DFT results

The (10-10) surface of Ti2Cu3Si (P63/mmc) (4.2 Å film) was studied in PET-OMat-S (machine-learned potential), where its surface formation energy equals 1.86 J/m^2.
V substituting for Hf (site 2 of 2) in Hf5NbN6 (R32) (1 in 20) was studied in r2SCAN+SOC, where its DOS within ~0.4 eV of EF equals 0.295 states/eV per atom.
Within PBEsol, the (001) surface of PdAuCu3 (C2/c) (4.3 Å film) is found to have a surface formation energy of 1.48 J/m^2.
A Zr substitutional on Ti (ZrTi) in hexagonal In3PdIrTi3 (P-6, hexagonal) (1-in-9 replacement) was studied in PET-OMat-S (machine-learned potential), where its substitution energy equals -0.21 eV.